DFT results

HSE06+D3 predicts that the lanthanum niobium fluoride LaNbF7 [P2_1/c, No. 14] has a volume of 13.1 Å³ per atom.
r2SCAN+rVV10 predicts that β-SnSe [Cmcm] has a calculated band gap of 0.29 eV. When SnSe (phase not stated) is measured, the band gap is 0.9 eV (indirect, bulk).
r²SCAN gives the titanium copper carbide Ti3CuC2 [P6_3/mmc, No. 194] a bulk modulus of 164 GPa.
r2SCAN+rVV10 predicts that the zirconium selenide Zr3Se5 [P-1, No. 2] has a magnetic moment of 0.00 μB per atom.
r2SCAN+rVV10 gives ZrVSbO7 [P-1, No. 2] a magnetic moment of 0.00 μB per atom.
r2SCAN+rVV10 gives the Cs8MoAs14S4(112) surface [C2, No. 5] a surface energy of 0.22 J/m².
r²SCAN predicts that the lithium chromium nitride LiCr3N4 [P6_3/mmc, No. 194] (non-spin-polarized) has a formation energy of -0.57 eV per atom.
r²SCAN predicts that the lanthanum scandium silicide LaSc3Si3 [P2_1/c, No. 14] has a density of 4.02 g/cm³, an energy above competing phases of 37 meV/atom, a cohesive energy of 5.08 eV/atom and a states at Fermi level of 0.82 per eV per atom.
r²SCAN predicts that Ca2La4Ni3N6 [Immm] has a shear modulus of 52 GPa and a Young's modulus of 133 GPa.
HSE gives the nickel manganese oxide Ni7Mn8O24 [P3, No. 143] a largest atomic moment of 2.56 μB, a magnetisation of 0.19 T and a lead of parallel spins over the best other order of -54 meV per magnetic atom.
r²SCAN gives the barium iridium oxide Ba3IrO6 [I4/m, No. 87] a formation energy of -2.24 eV per atom.
r²SCAN gives the indium gallium germanide InGa2Ge3 [P3m1, No. 156] an energy above competing phases of 25 meV/atom and a cohesive energy of 3.26 eV/atom.
r²SCAN predicts that the (110) surface of RuO2 [P42/mnm] has a work function of 5.68 eV. When RuO2 (tetragonal, P42/mnm) is measured, the work function is 5.2 eV.
r²SCAN gives Tl2Ba2GeSe5 [Immm] a volume of 32.1 Å³ per atom.
r²SCAN gives the tungsten iron silicide WFeSi [Pnma, No. 62] a shear modulus of 105 GPa and a Young's modulus of 274 GPa.
HSE predicts that K10MgSc8GeS20 [P2/m, No. 10] has a volume of 22.9 Å³ per atom.
r2SCAN+rVV10 predicts that the copper aluminum tin phosphide CuAl2Sn2P5 [P3m1, No. 156] has a volume of 21.2 Å³ per atom.
r²SCAN gives the calcium hafnium arsenide Ca4HfAs4 [P-3, No. 147] a calculated least direct gap of 0.65 eV.
r2SCANh gives the copper ruthenium oxide Cu3RuO4 [C2/m, No. 12] a volume of 11.8 Å³ per atom.
r²SCAN gives double perovskite strontium aluminum tantalate [Fm-3m, No. 225] a density of 6.74 g/cm³, an energy above competing phases of -55 meV/atom and a cohesive energy of 6.59 eV/atom.
r²SCAN gives the vanadium gold nitride VAu2N [Imm2, No. 44] a volume of 13.1 Å³ per atom.
GGA-PBEsol predicts that the scandium rhodium boride Sc3RhB2 [Pbcm, No. 57] has a density of 4.90 g/cm³ and a states at Fermi level of 0.70 per eV per atom.
r²SCAN gives the manganese ruthenium tin germanide Mn3Ru3Sn2Ge [P-62m, No. 189] a magnetic moment of 1.44 μB per atom.
r2SCAN+U+rVV10 gives MnFeO2(OH) [Pnnm] a formation energy of -1.63 eV per atom.
r2SCAN+rVV10 predicts that Ga3SbTe3 [R3m, No. 160] has a bulk modulus of 41 GPa.
r2SCAN+U predicts that the (001) face of lithium molybdenum oxide LiMoO2 [I4_1/amd, No. 141] has a surface energy of 1.26 J/m².
r²SCAN predicts that the barium osmium carbide Ba2OsC2 [P4_122, No. 91] has a volume of 24.4 Å³ per atom.
r²SCAN gives Sr2YbTaO6 [P21/c] a calculated band gap of 0.99 eV.
r²SCAN predicts that the silver scandium ruthenium oxide Ag2ScRuO5 [P-1, No. 2] has a density of 6.01 g/cm³, an energy above competing phases of 55 meV/atom and a cohesive energy of 4.86 eV/atom.
HSE predicts that SrBC2 [Pnma, No. 62] has a calculated band gap of 1.24 eV.
r2SCAN+U predicts that the barium molybdenum oxide Ba3Mo2O8 [C2, No. 5] has a largest atomic moment of 0.42 μB, a magnetisation of 0.00 T and a lead of parallel spins over the best other order of -1 meV per magnetic atom.
r²SCAN gives Cm2CoB3 [P6/mmm, No. 191] (remark: the magnetic order is undecided) a largest atomic moment of 6.69 μB, a magnetisation of 0.87 T, a size of the spin polarisation at Fermi level of 15 % and a lead of parallel spins over the best other order of -8 meV per magnetic atom.